{"formula": "Zr5Si3N", "sg": "P63/mcm", "case": "(0001) surface, ending in half a plane of Zr2N over Zr3Si3", "xc": "r²SCAN", "surface energy per unit area [J/m^2]": 2.0}
{"formula": "zircon (ZrSiO4)", "case": "phosphorus–vacancy defect pair (P_{Si}–V_{O})", "xc": "HSE06", "remark": "another spin is within 0.1 eV", "total magnetic moment in charge state -1 [μB]": 0}
{"formula": "diamond-cubic carbon", "case": "diffusion of interstitial boron, singly positive", "xc": "r²SCAN", "barrier to long-range migration in 3D [eV]": 0.80}
{"formula": "MgScRhO4", "sg": "Imma", "case": "(101) surface, ending in half a plane of Sc over Mg", "xc": "r²SCAN", "surface energy per unit area [J/m^2]": 1.9}
{"formula": "CuNb3O8", "sg": "P21/c", "case": "oxygen interstitial (O_{i}), growth conditions giving the lowest defect formation energy", "xc": "r2SCAN with HSE06 band edges", "remark": "further charges may be stable", "formation energy at the VBM for charge state -1 [eV]": 2.46, "formation energy at the VBM for charge state -2 [eV]": 3.35}
{"formula": "BaSi7N10 (10-1) surface", "sg": "Pc", "case": "half a layer of Si termination above N", "xc": "r²SCAN", "surface energy γ̄ (mean of top and bottom surfaces) [J/m^2]": 2.48, "mean tensile surface stress averaged over in-plane directions [N/m]": 0.1}
{"formula": "Sr2GaSiP", "sg": "P21/m", "case": "silicon vacancy (V_{Si}), growth conditions giving the lowest defect formation energy", "xc": "r2SCAN+rVV10 with HSE06 band edges", "remark": "further charges may be stable", "defect formation energy with EF halfway between the VBM and CBM [eV]": 1.58}
{"formula": "ZnMn2Te4", "sg": "Fd-3m", "xc": "r2SCAN+rVV10", "shortest Zn–Te distance [Å]": 2.62, "shortest Mn–Te distance [Å]": 2.79}